Calculations on LaBi4ScO9 (Cm, monoclinic) with HSE06 yield a calculated band gap of 3.0 eV.